## orthorhombic OsSr2O2S2 (Imm2, No. 44)
vdW-DF-C09 results
density of states N(E) averaged over approximately E_F ± 0.2 eV: 0.355 states/eV per atom

## rhombohedral Fe7Nb4Ti2 (R-3m, No. 166)
GGA-PBE results
atomic volume: 13.9 Å³/atom

## hexagonal SnO2 (P6_222, No. 180)
GGA-PBE results
average electron effective mass: 0.36 m₀
expt.: SnO2 (P42/mnm): electron mass 0.3 m_e (density-of-states)

## tetragonal CuPbS2 (P4/mmm, No. 123)
r²SCAN results
theoretical density: 6.786 g/cm3
mean nearest-neighbour distance: 2.667 Å
unit-cell parameter a: 3.920 Å
unit cell dimension c: 5.334 Å
⟨d⟩ from the S site to its 6 NNs: 2.737 Å

## tetragonal ordered PbZr0.5Ti0.5O3 (P4mm, No. 99)
GGA-PBE results
remark: doubtful
unit cell dimension c: 4.443 Å

## zinc-blende Si0.5Ge0.5 (F-43m, No. 216)
r²SCAN results
theoretical density: 3.927 g/cm3
mean nearest-neighbour distance: 2.400 Å

## monoclinic Ni3PtSiGe3 (Pm, No. 6)
GGA-PBE results
unit-cell parameter a: 5.415 Å
cell length b: 3.526 Å
unit cell dimension c: 5.952 Å
theoretical density: 9.018 g/cm3
mean nearest-neighbour distance: 2.375 Å
β (conventional cell): 90.44 °

## monoclinic ordered Cd0.25Zn0.75Se0.5Te0.5 (Pm, No. 6), +1.2% biaxial strain parallel to (001)
r²SCAN results
strain energy: 2.212 meV per atom
avg. in-plane stress (+ = tension): 1.154 GPa

## monoclinic Sn2CuPdAg4 (Pm, No. 6), (001) biaxial strain, ε_∥ = +1.5%, ε_⊥ = 0
GGA-PBEsol results
mean nearest-neighbour distance: 2.833 Å
shortest Sn–X distance (X in the first shell): 2.840 Å
maximum distance from Sn to its first-shell neighbors: 3.050 Å

## baddeleyite-type HfO2, at a pressure of 9 GPa
WC results
average electron effective mass: 1.47 m₀

## Sb6STe8, sheet, +1.6% biaxial strain in its plane
MACE-MPA-0 (machine-learned potential) results
strain energy: 3.163 meV per atom
mean in-plane stress (σ_xx + σ_yy)/2 (negative in compression): 0.956 N/m

## monoclinic WPb2O5 (C2/m, No. 12)
r²SCAN results
m_h* (harmonic average over directions): 2.012 m₀

## trigonal AuCu2Ag (P3m1, No. 156), -1.2% biaxial strain parallel to (10-10)
revPBE results
atomic volume: 15.5 Å³/atom

## Bi3SbTe6, 2D slab
GGA-PBE results
ionization potential (IP): 5.23 eV

## fluorite PrO2
GGA-PBEsol results
density of states N(E) averaged over approximately E_F ± 0.2 eV: 2.598 states/eV per atom
Fermi-surface average of v_F: 0.467 10⁵ m/s
spin polarisation near the Fermi level: 100 %
max. atomic spin moment m_s: 1.126 Bohr magnetons
expt.: ordered moment 0.6 μB (for Pr, low temperature, approximate value)

## MoSSe (P-3m1), at 2 GPa
rev-vdW-DF2 results
atomic volume: 18.2 Å³/atom